Formula	Space group	System	Functional	S at carrier concentration 1e+18 cm⁻³ and T = 300 K [μV K⁻¹]	S at carrier concentration 1e+19 cm⁻³ and T = 300 K [μV K⁻¹]	S at carrier concentration 1e+20 cm⁻³ and T = 300 K [μV K⁻¹]	S at carrier concentration 1e+21 cm⁻³ and T = 300 K [μV K⁻¹]
BiSbF8	P21/m	electrons	r²SCAN + SOC	-492	-297	-124	-36